Simulation summary

We ran r²SCAN+rVV10 on Tl3SbTeS2 (Cm) and found that its energy of formation is -0.35 eV/atom.

When tribarium tungstate (Fm-3m) is calculated with r²SCANh, the energy of formation is -2.82 eV/atom.

We ran r2SCAN on NiCoCaSi2 (I-4m2) (remark: the magnetic order is undecided) and found that its net moment is 0.00 μB/atom.

We ran r2SCAN on Zr2TiVN4 (R-3m) and found that its calculated band gap is 0.00 eV.

We ran the study of doping limits (r²SCAN, against HSE06's band edges) on SnAl2MgP4 (I-4) and found that its p-type doping limit above the valence-band top is 1.09 eV, its n-type doping limit below the conduction-band bottom is 0.45 eV and its lower doping limit is 0.45 eV.

We ran r2SCAN on InTa (P4/nmm) (spin-unpolarized) and found that its density is 12.01 g/cm³, its cohesive energy is 4.95 eV/atom and its states at Fermi level is 0.687 per eV per atom.

We ran r²SCAN+rVV10 on TaCuRb2Se4 (Fddd) and found that its net moment is 0.00 μB/atom.

We ran DD-RSH-CAM on Be2Li6O5 (P-1) and found that its calculated excess of the least direct gap over the band gap by DD-RSH-CAM is 0.07 eV.

When GaSCl (P3m1) is calculated with r²SCAN+D4, the energy of formation is -1.08 eV/atom.

We ran r²SCAN+U on the (1-10) V2Y5O12 surface (P-1) and found that its surface energy is 1.25 J/m2.

When Zr4Hf4RbCsN10 (Pmma) is calculated with r²SCAN+rVV10, the bulk modulus is 170 GPa.

When RhLaPO (P4/nmm) is calculated with r2SCAN, the volume is 17.5 Å³/atom.

When Zn in dilute solid solution in Ti4MgC2N3 (Immm) is calculated with r2SCAN, the heat of solution of Zn on Mg's site is 2.37 eV, the heat of solution of Zn on Mg's site at saturation is 2.54 eV and the change of volume by one atom of Zn on Mg's site is 0.5 Å³.

When CdPt (P4/mmm) is calculated with r2SCAN, the density is 15.01 g/cm³ and the states at Fermi level is 0.254 per eV per atom.

When GaLi2BS4 (Pc) is calculated with HSE06, the calculated band gap is 4.35 eV.

We ran HSE06 on HfTl2O3 (Cmc2_1) and found that its calculated band gap is 2.88 eV.